First-principles data

DFT-HSE06 predicts that the (10-14) face of CdMgSeS [R3m] (outermost layer Cd, subsurface Se, from the bulk band edges) has an electron affinity of 3.5 eV.